HSE06 predicts that AgEuSeF in P4/nmm, No. 129 (+2% uniaxial deformation along [110]) has a net magnetization of 1.75 Bohr magnetons per atom.
PBEsol predicts that MnNaCsTe₂ in I4̄m2, No. 119 has a net magnetization of 1.00 Bohr magnetons per atom.
r²SCAN gives GaCuMn in P6₃/mmc, No. 194 a net magnetization of 1.20 Bohr magnetons per atom.
HISS predicts that GaCo₂LiO₄ in I4̄2m, No. 121 (remark: not the ground state) has a net magnetization of 0.75 Bohr magnetons per atom.
HSE06 predicts that GdCuMnGe2 in I-4m2 (-3.6% biaxial strain in the (100) plane) has a net magnetization of 2.23 Bohr magnetons per atom.
HSE06 gives Er2SbSe in R-3m a net magnetization of 1.52 Bohr magnetons per atom.
PBEsol predicts that CuTi in Pmmm, No. 47 (in the TiIr lattice) has a net magnetization of 0.43 Bohr magnetons per atom.
r²SCAN gives ZnRuCa₂O₆ in I4/m, No. 87 a net magnetization of 0.20 Bohr magnetons per atom.
SCAN+rVV10 predicts that InVSbF₆ in P3, No. 143 ((0001)-plane biaxial strain: +2%) has a net magnetization of 0.33 Bohr magnetons per atom.
SOGGA gives Cd2MnTe3 in P63mc (remark: not the ground state) a net magnetization of 0.83 Bohr magnetons per atom.
PBEsol predicts that EuMg₂As₂ in P3̄m1, No. 164 ((0001)-plane biaxial strain: -0.5%) has a net magnetization of 1.40 Bohr magnetons per atom.
vdW-DF2 gives ZnMnLa₆N₂ in I4/mmm, No. 139 ((110)-plane biaxial strain: -2.4%) a net magnetization of 0.32 Bohr magnetons per atom.